GGA-PBEsol run on TlIO3 (space group R3m), neutral Tl vacancy, 45-atom cell, from the pure elements finished: E_form = 2.58 eV
HSE06 run on SrLaPt2P2 (space group P6_3/mmc, No. 194), neutral lanthanum-on-platinum antisite defect (La_Pt), 48-atom cell, from the pure elements (remark: doubtful: it includes the strain energy of another functional's geometry) finished: E_form = 2.58 eV